{"formula": "monoclinic ZrO2", "sg": "P21/c", "case": "Ge on Zr's site next to Sc on Zr's site, charge -1", "xc": "r2SCAN meta-GGA", "remark": "such values missed their lab check", "initial-state O 1s BE shift vs. pristine bulk (one atom, 1.1 Å from defect center) [eV]": -0.04, "initial-state O 1s BE shift vs. pristine bulk (one atom, 2.1 Å from defect center) [eV]": 0.08, "initial-state O 1s BE shift vs. pristine bulk (one atom, 2.2 Å from defect center) [eV]": -0.37, "initial-state O 1s BE shift vs. pristine bulk (one atom, 2.4 Å from defect center) [eV]": -0.31, "initial-state O 1s BE shift vs. pristine bulk (one atom, 2.8 Å from defect center) [eV]": -0.44, "initial-state O 1s BE shift vs. pristine bulk (one atom, 2.9 Å from defect center) [eV]": -0.20}
{"formula": "HfZrO4", "sg": "Pc", "case": "Ta on Hf's site next to interstitial O, polar orthorhombic phase, Hf and Zr in alternate (001) planes, charge -1", "xc": "r2SCAN meta-GGA", "remark": "such values missed their lab check", "initial-state O 1s core-level shift (CLS) in binding energy vs. pristine bulk, mean over 2 atoms 3.0 Å from the defect centre [eV]": -0.02, "initial-state O 1s BE shift vs. pristine bulk (one atom, 3.3 Å from defect center) [eV]": -0.47, "initial-state ΔE_B(O 1s), defective minus perfect crystal, for a single atom 3.4 Å from the defect centre (lower signed value of 2 site types there) [eV]": -0.08, "initial-state O 1s core-level binding energy shift relative to the pristine crystal, averaged over 2 atoms at 3.4 Å from the defect center (higher value of 2 inequivalent site types at that distance) [eV]": 0.04, "initial-state O 1s BE shift vs. pristine bulk (one atom, 4.7 Å from defect center) [eV]": -0.37, "initial-state O 1s BE shift vs. pristine bulk (one atom, 4.9 Å from defect center) [eV]": -0.24}